Q: What does r²SCAN+rVV10 give for orthorhombic HgCuTl2Br5 [Cmc2_1, #36]?
A: The cell volume per atom is 29.2 Å^3/atom.

Q: What does r2SCAN meta-GGA give for orthorhombic Al2PtCa [Cmcm, #63]?
A: The absolute value of eQV_zz/h at the aluminum nucleus is 10.0 MHz and the highest Al NQR frequency is 3.00 MHz.

Q: What does r2SCAN meta-GGA give for Cr5Fe [Cmmm]?
A: The Cr 3d PDOS per atom integrated over occupied states is 5.1, the Cr 3d-band center vs. E_F (occupied states) is -2.52 eV, the Fe 3d PDOS per atom integrated over occupied states is 6.8 and the Fe 3d-band center vs. E_F (occupied states) is -2.39 eV.

Q: What does r²SCAN+U give for trigonal HfFe2Sr3O9 [P-3m1, #164]?
A: The Fe-site μ_spin magnitude (incl. SOC) is 3.49 Bohr magnetons and the total m_s (with SOC) is 8.00 μB per formula unit.